Simulation summary

Q: What does r²SCAN give for B2 RhMn (+2.4% (110) biaxial strain)?
A: The electronic DOS in a window of about ±0.2 eV centered on the Fermi energy is 0.907 states/eV per atom, the mean carrier speed at the Fermi energy is 3.831 10⁵ m/s, the spin polarization P close to the Fermi level is 60.16 %, the maximum spin magnetic moment on a single atom is 3.834 Bohr magnetons, the strain energy Es is 15.45 meV atom⁻¹ and the average in-plane stress (tensile positive) is 6.654 GPa.
In experiments on unstrained RhMn (tetragonal CuAu (L1_0) type, P4/mmm), the ordered moment is 2.3 μB (for Mn, 77 K, neutron diffraction).